| Crystal | Space group | Case | Theory | Remark | Result |
|---|---|---|---|---|---|
| amorphous HfO2 between Pt(111) electrodes | - | added O atom (bonded to 4 Pt at 2.00 to 2.07 Å; 2.9 Å into the electrode from the electrode's outer plane) at interstitial O (2.9 Å into the electrode from the electrode's outer plane) in a stack | PBEsol ΔSCF on r²SCAN geometries | atoms' shifts narrowly missed their lab check; one small model of the interface; the stack has a lower, rebuilt form; includes a wider rearrangement of the stack; the shift's zero is unsure by a few tenths of an eV; includes this model's interface dipole | core-level O 1s binding-energy shift (relative to the mean line 3 to 5.5 Å from the metal in the amorphous HfO2 without the defect) 1.50 eV; initial-state part of the O 1s shift (relative to the mean line 3 to 5.5 Å from the metal in the amorphous HfO2 without the defect) 3.29 eV; final-state (screening) part of the O 1s shift (relative to the mean line 3 to 5.5 Å from the metal in the amorphous HfO2 without the defect) -1.79 eV |
| amorphous InGaZnO_x (In/Ga/Zn molar ratio 2/3/1) | - | hydroxyl's O at an O vacancy holding two H (charge +2) | LAK ΔSCF on r²SCAN geometries | a learned potential made the glass; without the cell's charged background, about 0.2 eV higher per unit of positive charge; some sites include a lasting rearrangement of the glass | core-level O 1s binding-energy shift (relative to its element's mean in the defect-free film, mean over 8 sites) 1.67 eV; core-level O 1s binding-energy shift (relative to its element's mean in the defect-free film, lowest of 8 sites) 1.45 eV; core-level O 1s binding-energy shift (relative to its element's mean in the defect-free film, highest of 8 sites) 2.48 eV |
| amorphous In-Ga-Zn oxide (In:Ga:Zn = 5:1:6) | - | O atom (neighbours Zn at 2.03 Å (which has 5 O), In at 2.06 Å (5 O), In at 2.14 Å (5 O), In at 2.34 Å (6 O)), defect-free, quenched sample 5 | r²SCAN ΔSCF | not checked against measurements; a learned potential made the glass | core-level O 1s binding-energy shift (relative to its element's mean in the defect-free film) 0.07 eV |
| HfZrO4 | Pc | Al on Zr's site next to La on Zr's site, polar orthorhombic phase, Hf and Zr in alternate (001) planes, charge -2, atom: O with 2 Hf at 2.02 to 2.18 Å and 1 Zr at 2.05 Å, 2.9 Å from the defect | r²SCAN ΔSCF | such values missed their lab check | core-level O 1s binding-energy shift (relative to the same site in the perfect crystal) -1.06 eV; core-level O 1s binding-energy shift (relative to the mean over O's sites in the perfect crystal) -0.85 eV; initial-state part of the O 1s shift (relative to the same site in the perfect crystal) -1.06 eV; final-state (screening) part of the O 1s shift (relative to the same site in the perfect crystal) 0.00 eV |